## U2S3OCl4 in R3m
MS2 results
remark: doubtful: it includes the strain energy of another functional's geometry
energy of mixing from UO2Cl2 and US2Cl2 in the R-3m structure: 6.557 meV/atom